We ran r²SCAN on the (1 1 1) surface of Sr2Ga3Ge (space group Fmmm) (remark: on (111), C next to Sr, H to Ga and Sr) and found that its Ea(CH4* dissociation, r2SCAN) is 1.38 eV, its DFT-r2SCAN reaction barrier for CH4 dissociation starting from the free molecule and clean surface is 1.22 eV and its r²SCAN transition state energy for dissociative chemisorption of CH4 is 1.22 eV. When Sc24Mg8B32F3 (space group P3m1) is calculated with r²SCAN (remark: the magnetic order is undecided), the max. atomic moment is 0.45 μ_B, the magnetisation μ0M is 0.04 T, the absolute value of the spin polarization at EF is 1 % and the lowest energy among non-FM spin configurations, referenced to FM is 0.0 meV per magnetic atom. When CsTi16Sb18 (space group Pmm2) (treated as non-magnetic) is calculated with r2SCAN+rVV10, the formation energy per atom is -0.53 eV atom⁻¹. We ran r2SCAN+rVV10 on Li2CaMg2HfN4 (space group P-3m1) and found that its formation energy per atom is -1.16 eV atom⁻¹.